DFT results

With DFT-r2SCAN, we obtain for a Sb-on-S substitution (next to 2 Ta and 1 Zr) in monoclinic S4TaZr (space group P2/m) (1 in 16) (remark: doubtful: the average over energy may be far from the value at the Fermi level itself, and can even change the other way) a D(E) averaged from about 0.4 eV below to about 0.4 eV above EF of 0.321 states/eV per atom.

With DFT-r2SCAN, we obtain for neutral Y on the Lu site in monoclinic La2LuO6Y (space group P21/c) (40-atom cell, from the pure elements) a formation energy E_f of 0.11 eV.

Calculations on a (010) slab of orthorhombic C2KNa (space group Pnma) (5.4 Å film) with r2SCAN+D3(BJ)-ATM yield a γ_surf of 0.50 J m⁻².

With r2SCAN+rVV10, we obtain for Pb6SnPTe6 (space group P1) (close pair) a calculated largest Eg near the Fermi energy of 0.495 eV and a calculated energy separation between the highest filled and lowest empty states of 0.495 eV.

With DFT (LDA), we obtain for monoclinic B2Mn (space group C2/m) a D(E) averaged from about 0.4 eV below to about 0.4 eV above EF of 0.619 states/eV per atom.

With DFT-r2SCAN, we obtain for a (001) slab of orthorhombic GeIrTi (space group Pnma) (14.7 Å film) a work function Φ of 4.25 eV.

Calculations on orthorhombic Mg2NiRhSb2 (space group Ibam) with MACE-MPA-0 (machine-learned potential) (remark: without LO-TO splitting) yield a highest optical phonon frequency at Γ of 238 cm-1.

With r2SCAN+rVV10, we obtain for a (001) slab of tetragonal Ca4FeO5 (space group I4/m) (9.4 Å film) a maximum local spin moment of 3.607 μB.

Calculations on the (010) surface of Sc2IrCoGa4 (space group Amm2) (4.1 Å film) with DFT-PBEsol yield a work function Φ of 4.30 eV.

Calculations on a Mn-on-Pd substitution (10-fold site) in a sheet of Pd5Se2Sn (1 in 20) with DFT-PBEsol (remark: doubtful: the moment doesn't fit the electron count, so bands are partly filled on this k-mesh) yield a total spin magnetic moment of the cell of 2.825 μB and a maximum local spin moment of 3.193 μB.

Calculations on hexagonal C3NiZr4 (space group P63/mmc) with DFT-HSE06 yield a D(E) averaged from about 0.4 eV below to about 0.4 eV above EF of 0.233 states/eV per atom.

With SCAN+rVV10, we obtain for the neutral Ga self-interstitial in trigonal Ga7InS3Se5 (space group P3m1) (48-atom cell) a calculated energy separation between the highest filled and lowest empty states of 0.000 eV.

Calculations on orthorhombic HfMn2O8W (space group Cmmm) with PET-OMat-S (machine-learned potential) (remark: not the ground state) yield a Voigt–Reuss–Hill shear modulus of 57.96 GPa, a VRH Young's modulus of 152.7 GPa, a νH of 0.317, a polycrystalline longitudinal sound velocity of 5.595 km/s, a polycrystalline shear wave velocity of 2.894 km/s and a Debye temperature derived from elastic moduli of 421.3 K.

With DFT-r2SCAN, we obtain for a Zr-on-Ta substitution in hexagonal CCrGaTa (space group P-6m2) (1 in 8) a ΔE_sub of -0.35 eV.

Calculations on BaSr2LaIn4 (space group I4/mmm) with HSEsol yield a D(E) averaged from about 0.4 eV below to about 0.4 eV above EF of 0.482 states/eV per atom and a Sr3LaIn4–Ba3LaIn4 mixing energy (P4/mmm endmembers as reference) of 2.386 meV/atom.

With HISS, we obtain for a (010) slab of monoclinic AgGaSTe (space group Cc) (12.7 Å film) a calculated Eg (direct) of 2.535 eV.

With DFT-PBEsol, we obtain for a Pb-on-Ag substitution in orthorhombic Ag2Ba5Sn (space group Fmmm) (1 in 8) a D(E) averaged from about 0.4 eV below to about 0.4 eV above EF of 0.947 states/eV per atom.

With DFT (LDA), we obtain for a (100) slab of tetragonal Cl5NiRb2 (space group I4mm) (14.1 Å film) an IP of 6.29 eV.

Calculations on MnFe2Ni2 (space group R-3m) with PET-OMat-S (machine-learned potential) yield a B0 of 152 GPa.

With DFT-r2SCAN, we obtain for rhombohedral O3ScY (space group R-3) a calculated Eg (direct) of 5.129 eV.

With DFT (LDA), we obtain for a freestanding sheet of rhombohedral MgO8Pt3 (space group R-3m) (1 layer) a cleavage energy of 0.23 J m⁻².

Calculations on tetragonal Cu4FeS4 (space group I-42m) with MACE-MPA-0 (machine-learned potential) yield a Voigt–Reuss–Hill shear modulus of 36.27 GPa, a VRH Young's modulus of 91.76 GPa, a single-crystal elastic constant C11 of 100.7 GPa, a single-crystal elastic constant C12 of 47.15 GPa, a single-crystal elastic constant C13 of 48.65 GPa and a single-crystal elastic constant C33 of 94.92 GPa.

With OFR2, we obtain for a (100) slab of tetragonal AsO5Ta (space group P4/n) (10.0 Å film) a calculated bandgap of 2.44 eV.

Calculations on 1T-NbSe2 (space group P-3m1) with DFT-r2SCAN yield a D(E) averaged from about 0.4 eV below to about 0.4 eV above EF of 0.527 states/eV per atom.

In the lab, undoped CaCl2 (Pnnm) shows a band gap of 10.5 eV (single crystal, XPS and quantum yield). With DFT-HSE06, we obtain for an In-on-Ca substitution in tetragonal CaCl2 (1 in 8) (remark: doubtful: a hybrid seldom loses a moment, so this one has probably kept a false state from its start) a calculated largest Eg near the Fermi energy of 3.368 eV, a calculated energy separation between the highest filled and lowest empty states of 0.000 eV, a total spin magnetic moment of the cell of 0.000 μB and a maximum local spin moment of 0.000 μB.

With DFT-PBEsol, we obtain for a (001) slab of orthorhombic AuLaS2 (space group Pmma) (11.5 Å film) a γ_surf of 0.30 J m⁻².

Calculations on a (010) slab of orthorhombic Cd3Mg2Se2Te3 (space group Imm2) (4.5 Å film) with r2SCAN+rVV10 yield an IP of 5.85 eV.

Calculations on a (100) slab of tetragonal IrRh2Zn (space group I4/mmm) (7.6 Å film) with LDA (VWN) yield a D(E) averaged from about 0.2 eV below to about 0.2 eV above EF of 1.147 states/eV per atom.

Calculations on trigonal CaF6LaNa (space group P3) with HISS yield a calculated largest Eg near the Fermi energy of 10.73 eV and a calculated energy separation between the highest filled and lowest empty states of 10.73 eV.

With DFT-HSE06, we obtain for tetragonal BiNi12Sn3 (space group P4/mmm) an E_f of -0.10 eV/atom.

Calculations on the neutral As self-interstitial in monoclinic AsGa4P3 (space group Pm) (32-atom cell) with DFT-r2SCAN yield a max. displacement of host atoms of 0.826 Å.

Calculations on a neutral Ba vacancy in Ba2PdSe (space group R-3m) (28-atom cell, from the pure elements) with DFT-r2SCAN (remark: doubtful) yield a formation energy E_f of 5.25 eV.